With r2SCAN, we obtain for an O atom (neighbours Ga at 1.80 Å (which has 4 O), Zn at 1.89 Å (4 O), Zn at 1.90 Å (4 O)) in amorphous ternary oxide containing gallium and zinc in a mole ratio of 1 to 5 (non-defective cell, melt-quench realization 3) (remark: not checked against measurements; a learned potential made the glass) an initial-state O 1s binding energy relative to the average for oxygen in the defect-free film of -0.35 eV.
Calculations on Al(CH3CH(CH2)CH3)2(iPr-amd) adsorbed on Al/Cu-terminated θ-CuAl2(101) (iPr-amd: N,N'-diisopropylacetamidinate) with detailed balance with unit sticking on optB88-vdW//rev-vdW-DF2 (remark: the same calculation in rev-vdW-DF2 missed its lab check on binding energies) yield a log10 of the thermal desorption rate constant k_des in s⁻¹ at 200 °C of 6.6, a log10 of the thermal desorption rate constant k_des in s⁻¹ at 300 °C of 9.0 and a log10 of the thermal desorption rate constant k_des in s⁻¹ at 400 °C of 10.7.